Sr3Nb2MoO9 (space group P-3m1)
functional: r²SCAN+U
mean atoms-in-molecules (AIM) basin volume for Sr: 16.7 Å³
mean atoms-in-molecules (AIM) basin volume for Nb: 9.1 Å³
mean atoms-in-molecules (AIM) basin volume for Mo: 11.4 Å³
mean atoms-in-molecules (AIM) basin volume for O: 13.2 Å³

hexagonal Mg₅Au₃Zn (space group P6₃/mcm, No. 193)
functional: DFT (r2SCAN)
mean atoms-in-molecules (AIM) basin volume for Mg: 6.1 Å³
mean atoms-in-molecules (AIM) basin volume for Au: 37.1 Å³
mean atoms-in-molecules (AIM) basin volume for Zn: 20.0 Å³

triclinic Ca₂AlTiSi₂O₉F (space group P-1, No. 2)
functional: DFT (r2SCAN)
mean atoms-in-molecules (AIM) basin volume for Ca: 11.7 Å³
mean atoms-in-molecules (AIM) basin volume for Al: 3.1 Å³
mean atoms-in-molecules (AIM) basin volume for Ti: 6.7 Å³
mean atoms-in-molecules (AIM) basin volume for Si: 2.8 Å³
mean atoms-in-molecules (AIM) basin volume for O: 14.2 Å³
mean atoms-in-molecules (AIM) basin volume for F: 11.3 Å³

monoclinic Cu₂CdGeTe₂S₂ (space group C2, No. 5)
functional: DFT (r2SCAN)
mean atoms-in-molecules (AIM) basin volume for Cu: 15.5 Å³
mean atoms-in-molecules (AIM) basin volume for Cd: 21.7 Å³
mean atoms-in-molecules (AIM) basin volume for Ge: 17.5 Å³
mean atoms-in-molecules (AIM) basin volume for Te: 35.3 Å³
mean atoms-in-molecules (AIM) basin volume for S: 25.2 Å³

monoclinic Ce₂Cr₂Si₂C (space group C2/m, No. 12)
functional: DFT (r2SCAN)
mean atoms-in-molecules (AIM) basin volume for Ce: 20.4 Å³
mean atoms-in-molecules (AIM) basin volume for Cr: 13.0 Å³
mean atoms-in-molecules (AIM) basin volume for Si: 22.3 Å³
mean atoms-in-molecules (AIM) basin volume for C: 14.6 Å³

monoclinic Ba₂Pt₂In₃ (space group C2/m, No. 12)
functional: DFT (r2SCAN)
mean atoms-in-molecules (AIM) basin volume for Ba: 28.3 Å³
mean atoms-in-molecules (AIM) basin volume for Pt: 28.6 Å³
mean atoms-in-molecules (AIM) basin volume for In: 25.3 Å³

orthorhombic Sc₃Rh₂Si₄ (space group Pnma, No. 62)
functional: DFT (r2SCAN)
mean atoms-in-molecules (AIM) basin volume for Sc: 11.0 Å³
mean atoms-in-molecules (AIM) basin volume for Rh: 21.0 Å³
mean atoms-in-molecules (AIM) basin volume for Si: 17.9 Å³

monoclinic CsCO₂N₅ (space group C2/c, No. 15)
functional: DFT (r2SCAN)
mean atoms-in-molecules (AIM) basin volume for Cs: 37.9 Å³
mean atoms-in-molecules (AIM) basin volume for C: 6.1 Å³
mean atoms-in-molecules (AIM) basin volume for O: 15.8 Å³
mean atoms-in-molecules (AIM) basin volume for N: 13.1 Å³